With RPBE, we obtain for Cr at the Σ19 (116)[1-10] symmetric tilt grain boundary in bcc Mo (one solute atom per 0.61 nm²) (remark: the same calculation in r2SCAN missed its lab check) an energy change on moving the solute from a substitutional site in bulk Mo to the most stable segregation site of -0.86 eV.